In5N4P (R3m), at p = 10 GPa by DFT (LDA) -> N(E) within ~0.2 eV of EF 0.062 states/eV per atom
TiTa2CN2 (P3m1), lattice fixed to that of TiW2CN2 by mBEEF -> N(E) within ~0.2 eV of EF 0.408 states/eV per atom, spin polarization around the Fermi energy 22.34 %, maximum site-projected spin moment 0.498 μ_B
InSe (indium monoselenide) (I4/mmm) by r2SCAN+D4 -> N(E) within ~0.2 eV of EF 0.057 states/eV per atom, relative energy vs. the R3m polymorph 54.92 meV atom⁻¹
SnZnS2 (R-3m) by DFT (r2SCAN) -> N(E) within ~0.2 eV of EF 0.061 states/eV per atom
Ba2SrRuO6 (I4/m), (001) plane strained biaxially by -1.5% by SOGGA11 (remark: not the ground state) -> N(E) within ~0.2 eV of EF 0.560 states/eV per atom, spin polarization around the Fermi energy 95.55 %, maximum site-projected spin moment 1.248 μ_B, ΔE vs. the undeformed cell 3.764 meV atom⁻¹, direction-averaged in-plane stress σip (positive for tension) -2.107 GPa
HfZr4Cu (P4/mmm) by hybrid DFT (HSE06) -> N(E) within ~0.2 eV of EF 0.890 states/eV per atom
CaLiSn (I4/mmm) by WC -> N(E) within ~0.2 eV of EF 0.639 states/eV per atom
Sc2TiPd3 (Cmmm) by hybrid DFT (HSE06) -> N(E) within ~0.2 eV of EF 0.557 states/eV per atom
Zr2Si (dizirconium silicide) (I4/mcm), (001) plane strained biaxially by +0.8% by DFT (LDA) -> N(E) within ~0.2 eV of EF 0.505 states/eV per atom
MgRhPdZn (F-43m) by WC -> N(E) within ~0.2 eV of EF 0.305 states/eV per atom, average Fermi velocity 6.639 10⁵ m/s
Gd3ScO (Pm-3m), at p = 6 GPa by PBEsol+SOC (remark: not the ground state) -> N(E) within ~0.2 eV of EF 0.901 states/eV per atom, maximum site-projected spin moment 6.800 μ_B, largest magnitude of the atomic orbital moment μL 0.046 μ_B
Ba2CuO3 (Immm), -1% [001] uniaxial strain by DFT (r2SCAN) -> N(E) within ~0.2 eV of EF 0.113 states/eV per atom, ΔE vs. the undeformed cell 0.669 meV atom⁻¹, stress along the uniaxial loading direction (positive for tension) -1.300 GPa